We ran DFT (r2SCAN) on Y2PdCu (space group P21/m) and found that its imaginary part of the interband dielectric function at 3 eV is 7.2 and its imaginary part of the interband dielectric function at 5 eV is 5.9.